DFT results

Task: estimate the PBEsol result for orthorhombic HfWSi₄ (space group F222).
Answer: volume per atom 14.5 Å3/atom

Q: What does SevenNet-0 (machine-learned potential) give for tetragonal Sr₂ScTaO₆ (space group P4/mmm)?
A: The volume per atom is 13.7 Å3/atom.

Q: What does PBEsol give for tetragonal LiSc (space group P4/mmm)?
A: The volume per atom is 22.1 Å3/atom.

Q: What does PBEsol give for Ga7AlP8 (space group P3m1) (-2% biaxial strain in the (0001) plane)?
A: The volume per atom is 19.5 Å3/atom.

Q: What does EAM (force field) give for tetragonal Ni₃Cu₃Al₂ (space group P4̄m2) (-1.5% biaxial strain in the (110) plane)?
A: The volume per atom is 12.5 Å3/atom.

Task: estimate the PBE result for Cd2SeTe (space group R3m) (-1.2% biaxial strain in the (0001) plane).
Answer: volume per atom 32.4 Å3/atom

Task: estimate the PBE result for hexagonal AuAlSe₂ (space group P6₃/mmc).
Answer: volume per atom 23.7 Å3/atom

Task: estimate the PBE result for rhombohedral YAl₃O₆ (space group R3).
Answer: volume per atom 9.9 Å3/atom